{"compound": "Li2HfWO6", "space_group": "R3", "system": "V substituting for Hf, 1 in 4", "method": "DFT-PBE", "remark": "doubtful", "net spin moment of the cell [μB]": 0.999}
{"compound": "trigonal Ge2SiSn", "space_group": "P3m1, no. 156", "system": "neutral v_Ge (site 6 of 6), supercell of 36 atoms", "method": "DFT-r2SCAN", "remark": "doubtful", "net spin moment of the cell [μB]": 0.308, "largest spin moment on one atom [μB]": 0.041}
{"compound": "tetragonal AlGaLi2Te4", "space_group": "I-4, no. 82", "system": "neutral v_Al, supercell of 32 atoms", "method": "AM05", "remark": "doubtful: the moment doesn't fit the electron count, so bands are partly filled on this k-mesh", "net spin moment of the cell [μB]": 0.793, "largest spin moment on one atom [μB]": 0.196}
{"compound": "cubic CaCl2", "space_group": "Fm-3m, no. 225", "system": "Te_Cl, 1 out of 32", "method": "MS2", "net spin moment of the cell [μB]": 1, "largest spin moment on one atom [μB]": 0.391}
{"compound": "orthorhombic O4SiSn", "space_group": "C222_1, no. 20", "system": "N_O (site 1 of 2), 1 out of 16", "method": "DFT-PBEsol", "net spin moment of the cell [μB]": 1, "largest spin moment on one atom [μB]": 0.565}
{"compound": "orthorhombic S4SnSr2", "space_group": "Ama2, no. 40", "system": "Cl_S (5-fold site), 12.5% Cl doping", "method": "DFT-PBEsol", "net spin moment of the cell [μB]": 0.956, "largest spin moment on one atom [μB]": 0.240}
{"compound": "rhombohedral O6Sc2SnZn", "space_group": "R3, no. 146", "system": "N_O (site 2 of 2), 16.7% N doping", "method": "DFT-PBEsol", "net spin moment of the cell [μB]": 1}
{"compound": "InAlO3", "space_group": "R32", "system": "neutral In vacancy, 40-atom cell", "method": "DFT-PBEsol", "net spin moment of the cell [μB]": 3, "largest spin moment on one atom [μB]": 0.369}
{"compound": "trigonal Cd2HgS2Se", "space_group": "P3m1, no. 156", "system": "Cu_Cd (next to 1 S and 3 Se), 1 out of 8", "method": "DFT-PBEsol", "remark": "doubtful", "net spin moment of the cell [μB]": 0.444, "largest spin moment on one atom [μB]": 0.124}
{"compound": "tetragonal perovskite BaO3Ti", "system": "neutral Ti_Ba, supercell of 40 atoms", "method": "SCAN", "remark": "doubtful: the moment doesn't fit the electron count, so bands are partly filled on this k-mesh", "net spin moment of the cell [μB]": 0.958, "largest spin moment on one atom [μB]": 0.839}
{"compound": "tetragonal Cr2MnS4", "space_group": "I4_1/amd, no. 141", "system": "Au_Mn, 1 out of 4", "method": "DFT-PBEsol", "remark": "doubtful: the moment doesn't fit the electron count, so bands are partly filled on this k-mesh", "net spin moment of the cell [μB]": 8.777, "largest spin moment on one atom [μB]": 3.836}
{"compound": "rhombohedral InO3Sc", "space_group": "R-3, no. 148", "system": "neutral v_In, supercell of 40 atoms", "method": "AM05", "net spin moment of the cell [μB]": 2.998, "largest spin moment on one atom [μB]": 0.486}